Q: What does transition-state theory on optB88-vdW//r2SCAN+rVV10 give for the reaction Ru(CO)3(dmbd·H)* + H2 → RuH(CO)3* + dmbd·H2 on methylated amorphous SiO2 (a model of SiOCH), with 2.8 Si-CH3 and 1.4 OH per nm², carrying the product of O-H* + Ru(dmbd)(CO)3 → O-Ru(CO)3(dmbd·H)* (cell footprint 1.45 nm², gas pressure set to 10 Pa) (remark: not checked against measurements; one patch of a glass that a learned potential made; the slab may have a lower form)?
A: The Arrhenius activation energy of the gaseous product's desorption step, 250 °C is 0.87 eV and the decadic logarithm of the rate constant for release of the gaseous product from the surface in s⁻¹ at 250 °C is 8.9.